Simulation summary

crystal & system & theory & remark & W d-band center (minority spin, in the conduction band) relative to the valence band maximum [eV] & bottom of the minority-spin tungsten d level in the conduction band above the valence band edge [eV] & top of the minority-spin W d level in the conduction band above the valence band edge [eV] & occupied fraction of the W d-derived minority-spin level inside the conduction band [%] & fraction of the minority-spin W d conduction-band state localized on W [%] \\
\hline
crystalline InGaZnO4 (R3m) containing 4.9×10²⁰ cm⁻³ of substitutional W on 4% of the Ga positions & Ga/Zn layer-ordered crystal, charge-neutral dopants repeated periodically, cell at the pristine-host r2SCAN lattice, dopant site 3m, spin-orbit omitted & r2SCAN & not checked against measurements; another form is close in energy, and other methods may prefer it & 4.37 & 4.19 & 4.58 & 0.0 & 55 \\